With DFT (PBEsol), we obtain for the rhombohedral Al₄Co₃(101̄1) surface [R3̄m] (10.2-Å-thick slab) a magnetic moment per atom of 0.11 μ_B/atom. With DFT (PBEsol), we obtain for NbW2Pt2Si6 [Cm] an enthalpy of formation of -0.35 eV per atom. With r2SCAN meta-GGA, we obtain for the tetragonal Bi₄Mg₂SrBa(100) surface [I4mm] (11.6-Å-thick slab) a surface energy per unit area of 0.63 J/m^2. Calculations on the tetragonal Cu₈Cr(110) surface [I4/mmm] (10.8-Å-thick slab) with r2SCAN meta-GGA (remark: doubtful: the result may have an error that comes from the set-up or the analysis) yield a largest atomic spin magnetic moment of 3.473 μB.